Computed values

compound & space group & case & method & remark & change in total supercell magnetisation on introducing a vacancy [Bohr magnetons] \\
\hline
cubic nickel aluminum oxide (Ni2AlO4) & Fd-3m, cubic & neutral O vacancy & r2SCAN meta-GGA & - & 2 \\
triclinic Be3 Ge1 Te5 & P1, triclinic & neutral Ge vacancy & r²SCAN+rVV10 & - & 0.00 \\
cubic barium bismuth iodide (Ba3BiI3) & I4132, cubic & neutral I vacancy & r²SCAN+rVV10 & - & 1 \\
orthorhombic lithium molybdenum oxide (LiMoO2) & Cmc21, orthorhombic & neutral Mo vacancy & r²SCAN+U & - & 2 \\
triclinic Al8 Nd3 O48 Sr13 Ta8 & P1, triclinic & neutral O vacancy & r2SCAN meta-GGA & 4f moments left out & 3.02 \\
triclinic Nb1 O5 Sb1 & P-1, triclinic & neutral O vacancy & r2SCAN meta-GGA & - & 0.00 \\
monoclinic Al1 Cu3 Hf5 Ir2 Sn4 & C2, monoclinic & neutral Cu vacancy & r2SCAN meta-GGA & - & 0.00 \\
ScTiN2 & I41/amd & neutral N vacancy & r2SCAN meta-GGA & - & 0.00 \\
cubic potassium tungsten oxide (KWO3) & Pn-3, cubic & neutral O vacancy & r2SCAN meta-GGA & - & 0.00 \\
tetragonal lanthanum europium zinc oxide (La2EuZnO5) & I4/mcm, tetragonal & neutral Zn vacancy & r2SCAN meta-GGA & - & -2 \\
Er2RhSi3 & Fmmm & neutral Er vacancy & r²SCAN+rVV10 & 4f moments left out & 0.00 \\
KBa4Sr3Ir4Ta4O24 & P-43m & neutral O vacancy & r2SCAN meta-GGA & - & 1.13 \\
WReCo2B2 & Pmn21 & neutral Co vacancy & r2SCAN meta-GGA & - & 0.00 \\
tetragonal thallium lanthanum molybdenum oxide (TlLaMo2O8) & I-4, tetragonal & neutral Tl vacancy & r2SCAN meta-GGA & - & 0.00 \\
double perovskite strontium aluminum tantalate & Fm-3m, cubic & neutral Ta vacancy & r2SCAN meta-GGA & - & 3 \\
monoclinic B36 N36 Ni1 & C2/m, monoclinic & neutral B vacancy & r²SCAN+rVV10 & - & 1 \\